Computed values

When an O atom (bonded to 1 In, 1 Ga and 1 Zn; 3.00 Å from the defect) at interstitial H (charge -1; as a hydroxyl; nearest metals Ga at 2.4 Å, Zn at 2.6 Å, In at 2.7 Å, In at 2.7 Å and Zn at 3.0 Å) in amorphous mixed oxide of indium, gallium and zinc in the atomic proportions 1:3:6 is calculated with LAK on r2SCAN geometries (remark: such values missed their lab check; a learned potential made the glass; metals trap two of the electrons, and in HSE06 such forms are almost never as stable as charge +1), the ¹⁷O C_Q is 2.20 MHz.
When the ligand transfer F* + Hacac → acac* + HF, which hands acac to the added Al atom (originally bonded to 5 F) on α-AlF3(01-12) with a single AlF3 ad-unit (1.92 nm² cell) is calculated with HSE06-D3(BJ)//r2SCAN+rVV10 (remark: not checked against measurements), the reactant adsorption energy before reaction (negative means binding) is -2.15 eV, the reaction energy from the separated reactants to the separated products is -0.63 eV, the reaction energy to the adsorbed products, referenced to the separated reactants, excluding desorption is -1.33 eV, the desorption energy of the product molecule is 0.69 eV and the energy of reaction from isolated reactants to desorbed products, with the surface in its most stable structure found is -0.67 eV.